With r2SCAN+U, we obtain for ScMoO4 in Pbcn, No. 60 an electron density of states mass of 2.0 m_e, an effective density of conduction states at 300 K of 7.2e+19 per cm³, a distance to the next conduction band of its spin of 0.06 eV, a hole mass of 3.1 m_e, a hole density of states mass of 5.9 m_e and an effective density of valence states at 300 K of 3.6e+20 per cm³. Calculations on SnSb3As in Cc, No. 9 with r2SCAN+rVV10 yield an electron density of states mass of 0.31 m_e, an effective density of conduction states at 300 K of 4.4e+18 per cm³, a distance to the next conduction band of 0.73 eV, a hole mass of 0.54 m_e, a hole density of states mass of 0.80 m_e and an effective density of valence states at 300 K of 1.8e+19 per cm³. With r2SCAN+rVV10, we obtain for LiSrBr3 in C2/c an electron density of states mass of 0.37 m_e, an effective density of conduction states at 300 K of 5.7e+18 per cm³, a distance to the next conduction band of 0.49 eV, a hole mass of 2.4 m_e, a hole density of states mass of 2.8 m_e and an effective density of valence states at 300 K of 1.2e+20 per cm³. With r2SCAN+rVV10, we obtain for C9H11Br2NO2 in P-1, No. 2 an electron density of states mass of 4.8 m_e, an effective density of conduction states at 300 K of 2.6e+20 per cm³, a distance to the next conduction band of 0.24 eV, a hole mass of 13 m_e, a hole density of states mass of 9.9 m_e and an effective density of valence states at 300 K of 7.8e+20 per cm³. Calculations on Na3La2PrTe6 in C2/m with r2SCAN+rVV10 yield an electron density of states mass of 1.2 m_e, an effective density of conduction states at 300 K of 3.4e+19 per cm³, a distance to the next conduction band of 0.23 eV, a hole mass of 0.94 m_e, a hole density of states mass of 2.6 m_e and an effective density of valence states at 300 K of 1.1e+20 per cm³. With r2SCAN+U, we obtain for Fe2Cr(PO4)3 in R-3c, No. 167 an electron density of states mass of 12 m_e, an effective density of conduction states at 300 K of 1e+21 per cm³, a distance to the next conduction band of its spin of 0.00 eV, a hole mass of 7.0 m_e, a hole density of states mass of 12 m_e and an effective density of valence states at 300 K of 1.1e+21 per cm³. With r2SCAN, we obtain for CaPb2As2O6 in C2/m an electron density of states mass of 1.0 m_e, an effective density of conduction states at 300 K of 2.7e+19 per cm³, a distance to the next conduction band of 0.53 eV, a hole mass of 0.92 m_e, a hole density of states mass of 1.6 m_e and an effective density of valence states at 300 K of 4.9e+19 per cm³. Calculations on KNa3Pa2S6 in C2/m, No. 12 with r2SCAN yield an electron density of states mass of 5.8 m_e, an effective density of conduction states at 300 K of 3.5e+20 per cm³, a distance to the next conduction band of its spin of 0.06 eV, a hole density of states mass of 21 m_e, an effective density of valence states at 300 K of 2.4e+21 per cm³ and a distance to the next valence band of its spin of 0.07 eV. Calculations on Cs2KGdI6 in Fm-3m with r2SCAN+rVV10 yield an electron density of states mass of 24 m_e, an effective density of conduction states at 300 K of 2.9e+21 per cm³, a distance to the next conduction band of its spin of 0.04 eV, a distance to the conduction bottom of the other spin of 0.71 eV, a hole mass of 1.6 m_e and a hole density of states mass of 5.7 m_e. With r2SCAN+rVV10, we obtain for SnSbS2Br in P21/m an electron density of states mass of 0.37 m_e, an effective density of conduction states at 300 K of 5.7e+18 per cm³, a distance to the next conduction band of 0.93 eV, a hole mass of 1.6 m_e, a hole density of states mass of 3.0 m_e and an effective density of valence states at 300 K of 1.3e+20 per cm³. With r2SCAN, we obtain for Sr3RuN3 in Cmcm, No. 63 an electron density of states mass of 4.5 m_e, an effective density of conduction states at 300 K of 2.4e+20 per cm³, a distance to the next conduction band of its spin of 0.10 eV, a hole mass of 1.4 m_e, a hole density of states mass of 2.2 m_e and an effective density of valence states at 300 K of 8.2e+19 per cm³. Calculations on KNa2PbF8 in P2/m with r2SCAN yield an electron density of states mass of 20 m_e, an effective density of conduction states at 300 K of 2.3e+21 per cm³, a distance to the next conduction band of its spin of 1.74 eV, a hole density of states mass of 24 m_e, an effective density of valence states at 300 K of 2.9e+21 per cm³ and a distance to the next valence band of its spin of 0.16 eV. With r2SCAN+rVV10, we obtain for Cs3Sc2NpSe6 in C2/m, No. 12 an electron density of states mass of 1.3 m_e, an effective density of conduction states at 300 K of 3.9e+19 per cm³, a distance to the next conduction band of its spin of 0.16 eV, a hole mass of 5.5 m_e, a hole density of states mass of 5.1 m_e and an effective density of valence states at 300 K of 2.9e+20 per cm³. With r2SCAN, we obtain for La2MgHfO6 in P2_1/c, No. 14 an electron density of states mass of 6.5 m_e, an effective density of conduction states at 300 K of 4.2e+20 per cm³, a distance to the next conduction band of 0.00 eV, a hole mass of 3.3 m_e, a hole density of states mass of 4.8 m_e and an effective density of valence states at 300 K of 2.6e+20 per cm³. With r2SCAN+rVV10, we obtain for C8H11N4NaO8 in P-1, No. 2 an electron density of states mass of 9.9 m_e, an effective density of conduction states at 300 K of 7.8e+20 per cm³, a distance to the next conduction band of 0.11 eV, a hole mass of 21 m_e, a hole density of states mass of 12 m_e and an effective density of valence states at 300 K of 1e+21 per cm³. Calculations on Rb2NbI5Br in I4mm, No. 107 with r2SCAN+rVV10 yield an electron density of states mass of 1.8 m_e, an effective density of conduction states at 300 K of 6.2e+19 per cm³, a distance to the next conduction band of its spin of 0.06 eV, a hole mass of 11 m_e, a hole density of states mass of 7.4 m_e and an effective density of valence states at 300 K of 5.1e+20 per cm³.